DFT results

Si, interstitial Ni atom paired with a substitutional In atom (Ni<sub>i</sub>–In<sub>Si</sub>), spin magnetic moments of 1 and 0 μB in charge states 0 and -1, respectively, metastable in charge state -1 | r²SCAN (remark: such barriers missed their lab check, and real ones can be far lower) | height of the crossing point above the initial-state minimum in the configuration coordinate diagram, electron capture at q = 0 0.26 eV | electron capture barrier from Marcus theory (initial charge state 0) 0.13 eV | Marcus barrier for hole capture in charge state -1 0.59 eV
tetragonal SrTiO3 (space group I4/mcm), Hg on Ti's site, net spin 1 μB at charge -1 and 0 μB at charge -2 | HSE (remark: one charge is never the lowest (negative U); depends on the cell's size; may include a distortion of the host itself) | mass-weighted lattice relaxation ΔQ between the -1 and -2 charge states 3.46 amu^½ Å | maximum atomic displacement between charge states -1 and -2 0.34 Å
Al8SbAs7 (space group F-43m), Pd on Al's site, an ordered alloy, on the 16e site with 3 As + 1 Sb neighbours at a mean 2.49 Å | r²SCAN (remark: this charge state isn't settled) | d<sub>NN</sub>(Pd–As) at q = -1 2.44 Å | Pd off-site displacement, q = -1 0.22 Å
fluorinated monoclinic HfO2(-111), with 18.3 F per nm², N atom (bonded to 2 C and Zr, and to Hf of the surface; one of 2 alike) of intact adsorbed Zr(NMe2)4, coverage 0.76 per nm² | PBEsol ΔSCF on r2SCAN+rVV10 geometries (remark: not checked against measurements; the surface is metastable, as it has a lower form; a bond of the surface opens) | ΔE<sub>b</sub>(N 1s) vs. gas-phase Zr[N(CH3)2]4 (N bonded to 2 C and Zr) 1.94 eV
OsAl (space group Pm-3m, cubic), freestanding NW (wire axis ∥ [100], D = 0.83 nm), 12-atom Al<sub>6</sub>Os<sub>6</sub> repeat unit, axial transport at 300 K | r²SCAN (remark: not checked against measurements; magnetic here, unlike the bulk, perhaps spuriously; functionals differ widely on its moments; its moments gain little, and may vanish with more k-points) | ballistic conductance G<sub>b</sub> with E<sub>F</sub> shifted by -0.2 eV 8.26 G₀ | ballistic conductance G<sub>b</sub> with E<sub>F</sub> shifted by -0.1 eV 7.66 G₀ | ballistic conductance G<sub>b</sub> with E<sub>F</sub> shifted by +0.1 eV 7.87 G₀ | ballistic conductance G<sub>b</sub> with E<sub>F</sub> shifted by +0.2 eV 8.13 G₀
aqueous [Mn(C3H2O4)2(H2O)2]²⁻, octahedral, sextet, ligand bound by 4 carboxyl O; ligand, in any protonation state: malonate | B3LYP-D4/C-PCM with 12 explicit outer waters | mean coordination bond length ⟨Mn–O(carboxyl)⟩ 2.183 Å | average manganese–water bond length 2.252 Å | number of hydrogen bonds donated to outer-sphere water molecules 4 | number of hydrogen bonds accepted from outer-sphere water molecules 12
amorphous indium zinc oxide with an atomic In:Zn ratio of 1:2, Zn atom (bonded to 5 O; to 4 O without the defect; 2.56 Å from the defect) at interstitial H (charge +1; as a hydroxyl; nearest metals Zn at 2.4 Å, Zn at 2.5 Å, Zn at 2.6 Å, Zn at 2.7 Å and In at 2.7 Å) | LAK on r2SCAN geometries (remark: such values missed their lab check; a learned potential made the glass; the sign means little, as η is near 1) | ⁶⁷Zn quadrupolar coupling constant C_Q -12.3 MHz
oxygen at an interstitial site near the junction of monoclinic-phase HfO<sub>2</sub>(001) and amorphous SiO<sub>2</sub>, 5.4 Å into the amorphous SiO2 from interface 2, bonded to 2 Si at charge 0, bonded to 2 Si at charge -2, Fermi level at the VBM of monoclinic HfO2, against O2 molecules | HISS (remark: one site in one model; the defect moves or rebonds away from this site; not checked against measurements) | E<sub>f</sub> (q = 0) 1.95 eV | E<sub>f</sub> (q = -1) 5.43 eV
HF-exposed hydroxylated m-ZrO<sub>2</sub>(001) (starting surface 7.5 bridging OH/nm², HF uptake 3.7 per nm²), reaction HF(g) → HF(surface, split or whole), in-plane supercell area: 1.07 nm2 | rev-vdW-DF2//r2SCAN+rVV10 (remark: not checked against measurements) | coverage-averaged reaction energy, 0 → this coverage -1.32 eV | mean reaction energy between 1.9 nm⁻² and this coverage -1.22 eV
amorphous indium gallium oxide with an atomic In:Ga ratio of 2:1, O atom (bonded to 2 In and 2 Ga at 2.03 to 2.25 Å), non-defective cell, melt-quench realization 4 | LAK on r2SCAN geometries (remark: such values missed their lab check; a learned potential made the glass; the sign means little, as η is near 1) | ¹⁷O quadrupolar coupling constant C_Q 1.09 MHz
V_O+2H defect near the interface of Al<sub>2</sub>O<sub>3</sub> on GaAs(001) with an Ga-terminated surface, 0.1 Å into the amorphous Al2O3 from interface 1, the upper cation-terminated (001) face of GaAs against Al2O3 | r²SCAN (remark: one site in one model; a metastable level in HSE06; includes a wider rearrangement of the stack; the same calculation in HSE06 missed its lab check) | defect transition level (-1/-2) above E<sub>V</sub> of GaAs 0.62 eV
beta-Ga<sub>2</sub>O<sub>3</sub>, substitutional N impurity at the O site paired with a substitutional Mg impurity at the Ga site (N<sub>O</sub>–Mg<sub>Ga</sub>), charge +3, spin 1/2, on the O site with 3 Ga at a mean 1.91 Å and the Ga site with 6 O at a mean 2.00 Å, about C1 symmetry, nucleus: O with 1 N at 1.34 Å and 2 Ga at 2.03 to 2.25 Å, 1.34 Å from the atom with the most spin | HSE | isotropic ¹⁷O hyperfine constant A<sub>iso</sub> -14.8 MHz | anisotropic part b of the ¹⁷O hyperfine interaction (A∥ = a<sub>iso</sub> + 2b) -26.5 MHz | e²qQ/h for ¹⁷O -11.7 MHz | EFG asymmetry (V<sub>xx</sub> − V<sub>yy</sub>)/V<sub>zz</sub> 0.59 | N↑ − N↓ in the atom's Voronoi cell 0.139 electrons | s-projected spin magnetization within the atom's PAW sphere 0.002 electrons
amorphous indium gallium zinc oxide with an atomic ratio of In:Ga:Zn = 1:3:6, O atom (bonded to 1 Ga and 2 Zn; to 1 In, 1 Ga and 1 Zn without the defect; 2.59 Å from the defect) at an O vacancy (charge +2; the missing O was bonded to 1 In and 3 Zn; nearest metals Zn at 2.0 Å, Zn at 2.0 Å, In at 2.4 Å, Zn at 2.5 Å and Zn at 2.9 Å) | LAK on r2SCAN geometries (remark: such values missed their lab check; a learned potential made the glass) | ¹⁷O quadrupolar coupling constant C_Q 3.60 MHz
clean GaN(10-10) surface, C atom (bonded to 2 H and C, and to Ga of the surface) of intact adsorbed C2H4, adsorbate coverage of 1.01 per nm² | r2SCAN+rVV10 | C–H bond length 1.09 Å | r(C-C) 1.54 Å | interatomic distance of the C-Ga bond (adsorbate to substrate) 1.98 Å | vertical position with respect to the top non-H surface atom prior to adsorption 2.0 Å
anatase (TiO<sub>2</sub>), substitutional Co impurity at the Ti site (Co<sub>Ti</sub>), charge +2, spin 3/2, about C1 symmetry, nucleus: O with 1 Co at 1.85 Å and 2 Ti at 1.97 Å, 1.85 Å from the atom with the most spin | r2SCAN on HSE06 geometries (remark: a lower, rearranged state exists) | e²qQ/h for ¹⁷O -5.82 MHz | N↑ − N↓ in the atom's Voronoi cell 0.066 electrons
amorphous InGaZnO4 (cooled at 3 K/ps), Ga atom (bonded to 4 O; 3.81 Å from the defect) at an O vacancy (charge +2; the missing O was bonded to 1 In and 1 Ga; nearest metals In at 2.3 Å, Zn at 2.9 Å, Ga at 3.1 Å, In at 3.2 Å and In at 3.3 Å) | HSE06 on r2SCAN geometries (remark: such values missed their lab check; a learned potential made the glass; includes a lasting rearrangement of the glass; the sign means little, as η is near 1) | ⁷¹Ga quadrupolar coupling constant C_Q 14.1 MHz